DFT results

Compound & System & Theory & Remark & IR band intensity per simulation cell (electric field along the surface normal) [km/mol] \\
\hline
Q³ α-cristobalite SiO2(101) surface (4.9 SiOH nm⁻²) & band of the O-H stretch of OH bonded to Zr (the highest in wavenumber of 3 such; one mode per cell) at the reacting site before the step Zr-O-H* + HfCl4 → Zr-O-HfCl3* + HCl (earlier: ZrCl4 binds at O-H and loses Cl as HCl, then H2O replaces the grafted group's Cl with OH, releasing HCl (three times)), simulation cell of 1.6 nm² & rev-vdW-DF2 & not checked against measurements & 120 \\